Computed values

| Formula | Space group | Case | Functional | Remark | Result |
|---|---|---|---|---|---|
| AmOBr | - | nanosheet, biaxial in-plane strain ε = +2.25% | PBEsol | doubtful | density of states within about 0.2 eV of the Fermi level 1.657 states/eV per atom; spin polarisation near the Fermi level 100 % |
| Mn5Ge3 | I4/mcm | - | PBEsol+DMFT | - | largest lasting moment of a d shell in the paramagnet 2.854 μB; largest instantaneous moment of a d shell 3.200 μB |
| Nb3HfSi2Ge2 | Pm | - | PET-MAD-S 1.6 (machine-learned potential) | - | volume 16 Å³ per atom |
| Sn2ZrS4Se2 | C2/m | under biaxial strain of +3% in the (001) plane | HSE06+D3 | - | calculated smallest direct gap 1.069 eV; energy relative to the unstrained cell 18.31 meV/atom; mean in-plane stress, positive in tension 3.820 GPa |
| AgCd2AlSe4 | Cm | - | r2SCAN | - | volume 27 Å³ per atom |
| TiHf2O | Cc | constrained to the Hf2ZrO lattice | r2SCAN | - | bulk modulus 110 GPa |
| Mg2Hg2SSe3 | P3m1 | - | PBEsol | - | volume 27 Å³ per atom |
| C14H8Se2 | P21/c | - | HLE16 | - | calculated band gap 2.6 eV |
| FeLaMg2Ba | Imma | C2/m ordered phase | SCAN+rVV10 | doubtful: it includes the strain energy of another functional's geometry | formation energy 0.2 eV per atom |
| ZnBaS2O8 | P-3 | - | r2SCAN | - | volume 13 Å³ per atom |
| MnZn4Se4Te | I-4 | constrained to the Cd4MnSe4Te lattice | TM | - | calculated band gap 0.7 eV |
| MgTe | F-43m | - | BLYP | - | hole mass (harmonic mean over directions) 0.431 m_e |
| AgMgPS2O2 | C2 | - | r2SCAN | - | volume 19 Å³ per atom |
| Sn5GeN8 | R-3m | - | GLLB-SC | - | calculated band gap 1.2 eV |
| Y3O | P6322 | - | r2SCAN | - | bulk modulus 67 GPa |
| Ga7As6Sb | R3m | - | HSE06 | - | calculated smallest direct gap 0.470 eV |
| Mg2ZrAg | I4/mmm | - | PBEsol | - | formation energy 0.0 eV per atom |
| ZnNiCoZr | F222 | under biaxial strain of -3% in the (110) plane | PBEsol | doubtful: it relaxed to a cell whose proportions differ from the given one's by over 8% | density of states within about 0.2 eV of the Fermi level 0.683 states/eV per atom; mean Fermi velocity 3.588 10⁵ m/s; energy relative to the unstrained cell 2.029 meV/atom; mean in-plane stress, positive in tension -1.020 GPa |
| ZnHg3S3Te | Pm | - | r2SCAN | - | formation energy -0.3 eV per atom |
| RuRhNi2Cu8 | I4/mmm | - | PBEsol | - | bulk modulus 196 GPa |
| AlFe3N4 | R3m | under biaxial strain of -1.2% in the (0001) plane | LDA | doubtful | magnetic moment 0.0 μB per atom |
| Al3La4 | R-3 | - | PBEsol | - | lowest optical phonon at the zone centre (negative if imaginary) -59.88 cm⁻¹ |
| VRuCoGa | P4mm | - | HSE06 | - | transverse speed of sound in a polycrystal 3.292 km/s; elastic Debye temperature 464.9 K |
| PbCaSr | Pnma | - | LDA | doubtful: the gap is so narrow that the bands may be inverted | electron effective mass 0.13 electron masses |